First-principles data

| Formula | Space group | Theory | Result |
|---|---|---|---|
| Y2Rh3Ge5 | Ibam | r2SCAN | mean Bader basin volume (Y) 15.5 Å³; mean Bader basin volume (Rh) 19.7 Å³; mean Bader basin volume (Ge) 17.4 Å³ |
| SnAuAg5 | C2/c | r2SCAN | mean Bader basin volume (Ag) 17.7 Å³; mean Bader basin volume (Au) 21.5 Å³; mean Bader basin volume (Sn) 21.4 Å³ |
| Al2Ni6Y3 | Im-3m | r2SCAN | mean Bader basin volume (Y) 16.6 Å³; mean Bader basin volume (Ni) 16.8 Å³; mean Bader basin volume (Al) 11.6 Å³ |
| MnLaBa2Se5 | Cmc2_1 | r2SCAN+rVV10 | mean Bader basin volume (Ba) 27.0 Å³; mean Bader basin volume (La) 22.2 Å³; mean Bader basin volume (Mn) 13.9 Å³; mean Bader basin volume (Se) 36.2 Å³ |
| TlMnVSe3 | Cmcm | r2SCAN | mean Bader basin volume (Tl) 29.1 Å³; mean Bader basin volume (Mn) 12.6 Å³; mean Bader basin volume (V) 11.3 Å³; mean Bader basin volume (Se) 29.3 Å³ |
| RhPdO3 | Cmmm | r2SCAN | mean Bader basin volume (Pd) 14.3 Å³; mean Bader basin volume (Rh) 11.5 Å³; mean Bader basin volume (O) 10.0 Å³ |
| Pt7Sc3Si4 | C2/m | r2SCAN | mean Bader basin volume (Sc) 10.5 Å³; mean Bader basin volume (Pt) 21.1 Å³; mean Bader basin volume (Si) 10.8 Å³ |
| WRb2Br5Cl | Fmm2 | r2SCAN+U+rVV10 | mean Bader basin volume (Rb) 28.3 Å³; mean Bader basin volume (W) 14.0 Å³; mean Bader basin volume (Br) 35.8 Å³; mean Bader basin volume (Cl) 31.5 Å³ |